Simulation summary

## Y4Ru4O13F in Imm2
r2SCAN meta-GGA results
ΔHf: -2.49 eV atom⁻¹

## Co2Si(P2O7)2 in C2/c
r2SCAN+U results
largest site-resolved magnetic moment: 2.60 μB
magnetisation μ0M: 0.00 T
ferromagnetic stabilization energy relative to the lowest competing magnetic order: -1 meV per magnetic atom

## LiBiS2 in R-3m, (10-14) facet
r2SCAN+rVV10 results
VBM depth below vacuum: 4.99 eV

## B2 YIn in Pm-3m, (110) facet
RPBE results
remark: on (110), next to In and Y
RPBE activation energy for N2 dissociation from the gas phase: 0.71 eV
RPBE energy barrier for N2 dissociation from the molecularly adsorbed state: 1.22 eV
DFT-RPBE transition state energy for dissociative chemisorption of N2: 0.711 eV

## Ti3O4F in C2/m
r2SCAN meta-GGA results
ΔHf: -3.13 eV atom⁻¹

## HfCuSi2 in P4/nmm
r2SCAN meta-GGA results
ΔHf: -0.47 eV atom⁻¹

## Tl2Ti2O5 in C2/m
r2SCAN meta-GGA results
ΔHf: -2.46 eV atom⁻¹

## hafnium tin carbide MAX phase in P63/mmc, (0001) facet
r2SCAN meta-GGA results
remark: on the Hf side of (0001), next to Hf
final-state energy for H2O dissociation onto adjacent sites (r2SCAN): -3.70 eV